{"formula": "self-trapped holes (a peroxide at charge +2) in amorphous In-Ga-Zn oxide (In:Ga:Zn = 2:3:1)", "case": "on atoms within a few Å of an O site at the top of the valence band, originally bonded to Zn at 1.92 Å, Zn at 1.94 Å, In at 2.02 Å, Fermi level at the conduction band minimum, against the perfect film", "xc": "DD-PBE0", "remark": "a learned potential made the glass; not checked against measurements, and a related check on crystals missed; a single hole may be bound too weakly; one site in one model", "formation energy (charge +1) [eV]": 2.55}